Calculated properties

We ran DFT-r2SCAN on V2PtGe [P4/mmm] (remark: The state that began with all its spins parallel has lost its moments, and lies 148 meV per spin above this order in r2SCAN, which is far less than parallel spins do in the model. So its spins don't follow the model, and none of these values can be relied on) and found that its antiferromagnetic ordering temperature is 818 K.
We ran GW (G0W0 from r2SCAN) on Rb2NaMoF6 [Fm-3m] and found that its absolute energy difference between the majority- and minority-spin VBMs is 4.65 eV.
When Hf2VAl3 [R-3m] is calculated with r2SCAN+SOC, the orbital moment per Hf atom (M ∥ c) is -0.050 μ_B and the Hf orbital magnetic moment (spin quantization axis along a) is -0.045 μ_B.
When electrons in LaCuSn [P63/mmc] is calculated with HSE06+SOC, the Seebeck coefficient at 300 K and a carrier concentration of 1e+21 cm⁻³ is -10 μV K⁻¹.
We ran GW (G0W0 from r2SCAN) on BiIrZr [F-43m, cubic] and found that its theoretical band gap is 0.67 eV.
When Pt8Rh2V [C2/m, monoclinic] is calculated with r2SCAN+SOC, the orbital magnetic moment of vanadium with spins along [0.45 0 1] is 0.069 μ_B, the orbital magnetic moment of rhodium with spins along [0.45 0 1] is 0.024 μ_B, the orbital magnetic moment of vanadium with spins along [−0.43 0 1] is 0.073 μ_B and the orbital magnetic moment of rhodium with spins along [−0.43 0 1] is 0.020 μ_B.
When the N_O–Sr_Zr complex in monoclinic zirconia is calculated with DFT-HSE06 (remark: N_O–Sr_Zr(0) is lower with its parts further apart), the (2+/0) level relative to the valence band maximum is 2.03 eV, the (2+/0) level's depth below the conduction band minimum is 3.25 eV, the acceptor ionization energy (0/-) is 2.32 eV and the (0/-) level's depth below the conduction band minimum is 2.96 eV.
When AlZnHf4C2 [P-6m2, hexagonal] is calculated with DFT-r2SCAN, the Ranganathan–Ostoja-Starzewski anisotropy index is 0.23.
When Sn2Au2LaBa [P-3m1, trigonal] is calculated with DFT-r2SCAN, the Vzz at the Au nucleus is 33.0 ×10²¹ V/m², the asymmetry parameter η of the Au EFG tensor is 0.00, the magnitude of the Au quadrupole coupling constant is 436 MHz and the highest Au NQR frequency is 218 MHz.
We ran HSE06+SOC on BiAsSe3 [P2_1/m, monoclinic] and found that its zero-doping Seebeck coefficient at 900 K in the third most conductive principal direction is -11 μV K⁻¹.
We ran DFT-r2SCAN on IrCoZr2 [Amm2, orthorhombic] and found that its mean spins by Hirshfeld partitioning (Co) is 0.98 μB.
We ran r2SCAN with HSE06 band edges on Ca on Zr's site in orthorhombic CaZrO3 [Pnma] (in the growth that favours it most) (remark: further charges may be stable) and found that its E_f(q = +2, EF = E_VBM) is 1.89 eV.
We ran r2SCAN+rVV10 on MnHg3Te4 [P-43m, cubic] and found that its Vzz at the Hg nucleus is 2.66 ×10²¹ V/m², its asymmetry parameter η of the Hg EFG tensor is 0.00, its magnitude of the Hg quadrupole coupling constant is 24.8 MHz and its highest Hg NQR frequency is 12.4 MHz.
We ran DD-RSH-CAM on a Vac_Sb center in Ga2Ca5Sb6 [Pbam, orthorhombic] (4h site at (0.02, 0.4, 0.5)) (remark: further charges may be stable) and found that its (+/-) level relative to the valence band maximum is 0.13 eV and its (+/-) level's depth below the conduction band minimum is 0.21 eV.
When BaGa2SiO6 [C2/c] (at 300 K) is calculated with DFT-r2SCAN, the lattice thermal conductivity κL in the a direction is 1.8 W/(m K), the lattice thermal conductivity along the b axis is 0.98 W/(m K) and the lattice thermal conductivity κl in the c direction is 2.8 W/(m K).
We ran DFT-r2SCAN on the 193Ir Mössbauer spectrum of SrIrIn3 [Imma] and found that its QS(Ir) is -0.42 mm/s, its Vzz at the Ir nucleus is -2.69 ×10²¹ V/m² and its asymmetry parameter η of the Ir EFG tensor is 0.24.
When Mn on Y's site in Y2Se3 [Fddd] (site 16g at 0.12 0.12 0.04, in the growth that favours it most) is calculated with r2SCAN+rVV10 with HSE06 band edges, the E_f(q = +1, EF = E_VBM) is 0.40 eV and the E_f(q = 0, EF = E_VBM) is 0.83 eV.
When the 193Ir Mössbauer spectrum of Au3IrBa6 [P2_1/c, monoclinic] is calculated with DFT-r2SCAN, the QS(Ir) is -0.54 mm/s, the Vzz at the Ir nucleus is -3.44 ×10²¹ V/m² and the asymmetry parameter η of the Ir EFG tensor is 0.39.
We ran r2SCAN+rVV10 on P63/mmc AuSn(10-11) on Pnma SnSe(100) (remark: this method failed a lab check: work of separation) and found that its work of separation per unit area is 0.57 J/m2.
We ran r2SCAN+SOC on GaNi16Ca2 [R3m, rhombohedral] and found that its magnetocrystalline anisotropy coefficient is 0.45 MJ/m³, its E_MCA is 0.041 meV per magnetic atom, its anisotropy field Ba is 2.7 T, its κ (magnetic hardness) is 1.81 and its theoretical maximum energy product is 34 kJ/m³.
When RuAlSrO6 [P312, trigonal] is calculated with DFT-r2SCAN, the square root of the c-axis mean-square displacement (MSD) of O at 298 K is 0.102 Å and the rms displacement of O perpendicular to c at 298 K is 0.099 Å.
We ran r2SCAN+SOC on ZnFe2Cr [Cmmm, orthorhombic] and found that its orbital moment per Fe atom (M ∥ c) is 0.050 μ_B, its orbital moment per Zn atom (M ∥ c) is -0.001 μ_B, its Fe orbital moment for magnetization along the b axis is 0.057 μ_B and its Zn orbital moment for magnetization along the b axis is -0.002 μ_B.
We ran r2SCAN+rVV10 with HSE06 band edges on Gd on Pd's site in Pd(NO3)2 [P21/c] (remark: 4f levels left out) and found that its (+/0) level relative to the valence band maximum is 1.92 eV, its donor ionization energy (+/0) is 1.62 eV, its acceptor ionization energy (0/-) is 2.48 eV and its (0/-) level's depth below the conduction band minimum is 1.06 eV.
When Au5Pd6V [Immm, orthorhombic] is calculated with DFT-r2SCAN, the PDOS(EF) of vanadium 3d orbitals per eV per atom of V is 1.00, the PDOS(EF) of palladium 4d orbitals per eV per atom of Pd is 0.36 and the PDOS(EF) of gold 5d orbitals per eV per atom of Au is 0.11.
We ran r2SCAN+rVV10 with HSE06 band edges on a P_S center in KRbS [Pnma, orthorhombic] and found that its (+/0) level relative to the valence band maximum is 0.65 eV and its donor ionization energy (+/0) is 2.76 eV.
We ran DFT-r2SCAN on ZnGaAlF6 [P312] and found that its single-axis rms displacement u_rms (Zn, 0 K) is 0.048 Å, its single-axis rms displacement u_rms (Ga, 0 K) is 0.066 Å, its single-axis rms displacement u_rms (Al, 0 K) is 0.050 Å and its single-axis rms displacement u_rms (F, 0 K) is 0.067 Å.
We ran r2SCAN+rVV10 shifted to the HSE06 gap on C9H7N3 [P-1, triclinic] and found that its Abbe number Vd is 4.4.
When Mg3CaO4 [Pmmm, orthorhombic] is calculated with DFT-r2SCAN, the polaron-renormalised hole mass is 6.9 mₑ.
We ran r2SCAN+rVV10 on the 193Ir Mössbauer spectrum of AuIrSr6 [C2/m, monoclinic] and found that its QS(Ir) is -0.20 mm/s, its Vzz at the Ir nucleus is -1.15 ×10²¹ V/m² and its asymmetry parameter η of the Ir EFG tensor is 0.82.
When the 197Au Mössbauer spectrum of AuGeTe3 [C2/m, monoclinic] is calculated with r2SCAN+rVV10, the QS(Au) is 2.17 mm/s, the Vzz at the Au nucleus is 19.7 ×10²¹ V/m² and the asymmetry parameter η of the Au EFG tensor is 0.49.
We ran r2SCAN+U+rVV10 on FeH2I5 [P2_1/m, monoclinic] and found that its Fe spin moment magnitude (with SOC) is 3.76 μ_B.
We ran r2SCAN+U+rVV10 on manganese(IV) sulfate [C2/m, monoclinic] (absolute temperature 300 K) and found that its lattice thermal conductivity κL in the a direction is 1.5 W/(m K), its lattice thermal conductivity along the b axis is 0.75 W/(m K) and its lattice thermal conductivity κl in the c direction is 14 W/(m K).